Task: estimate the a photodiode's simulation (drift-diffusion, with HSE06's gap and AMSET on r2SCAN's bands) result for pyrite-type GeO₂ (remark: for evenly absorbed light, since the calculation absorbs none).
Answer: photodetector bandwidth 10.14 GHz and photocurrent density at saturation 5035.5 A/cm²

Task: estimate the r2SCAN+U result for Ti₂VO₄ (titanium vanadium oxide) (C2/m) (temperature: 300) (remark: without scattering by spins).
Answer: lattice thermal conductivity along the most conductive direction at 300 K (BTE, r2SCAN+U) 21.99 W/(m K), average κL at 300 K without isotope scattering (r2SCAN+U, phonon BTE) 19.35 W/(m K), lattice thermal conductivity along the a axis at 300 K from the Boltzmann transport equation with r2SCAN+U 14.56 W/(m K), b-axis lattice thermal conductivity κl at T = 300 K from Boltzmann transport theory at the r²SCAN+U level 20.94 W/(m K) and κL along c at 300 K (r2SCAN+U, phonon BTE) 21.88 W/(m K)

Task: estimate the r2SCAN result for Y₃HfN₄ (yttrium hafnium nitride) (Cmmm).
Answer: atomic volume 13.7 Å3/atom

Q: What does perturbation theory (r2SCAN) give for B1 Ba3 Bi1 O3 (P6₃/mmc)?
A: The high-frequency dielectric constant used as input to AMSET is 5.3.

Task: estimate the r2SCAN+rVV10 result for La1 S1 Se1 (P2₁/c).
Answer: net spin moment 0.00 μB per atom

Task: estimate the r2SCAN result for Ti3CuAl2N (Fd-3m).
Answer: r2SCAN resistivity of a square wire of width 8 nm at 300 K, including any spin-orbit correction 218.1 μΩ·cm, Drude transport lifetime τtr at T = 300 K 10.8 fs, phonon-limited resistivity at 77 K from the Ziman formula (r2SCAN, including any spin-orbit correction) 13.03 μΩ·cm, r2SCAN plasma frequency 1.63 eV, relative increase in electron-phonon resistivity with temperature at 300 K in r²SCAN (spin-orbit correction included, if any) 0.423 % per K and resistivity anisotropy ρ_max/ρ_min (r2SCAN, with any spin-orbit correction) 1.00

Q: What does derived from displacements and Berry phases for the dielectric response (r2SCAN) give for Gd₃GaO₆ (gadolinium gallium oxide) (Cmc2₁)?
A: The frequency of the softest polar mode is 111 1/cm.

Task: estimate the perturbation theory (r2SCAN) result for Cd₃BeTe₄ (cadmium beryllium telluride) (I4̄2m) (temperature: 300, bands: hse06, carriers: electrons, doping: 19).
Answer: high-frequency dielectric constant used as input to AMSET 7.4

Q: What does r2SCAN give for Fe3Al (Fm-3m)?
A: The spectral bandwidth of optical hyperbolicity is 0.00 eV, the C* is 8, the CIELAB L* is 80.3, the CIELAB a* is -1, the b* is 8 and the lowest of the three principal plasma energies is 6.48 eV.

Task: estimate the r2SCAN result for Zr₃N (zirconium nitride) (R3̄c).
Answer: atomic volume 18.2 Å3/atom

Task: estimate the r2SCAN result for IrSi2 (Fm-3m).
Answer: atomic volume 15.2 Å3/atom

Task: estimate the r2SCAN+D4 result for Mo1 S1 Se1 (P3̄m1).
Answer: atomic volume 19.6 Å3/atom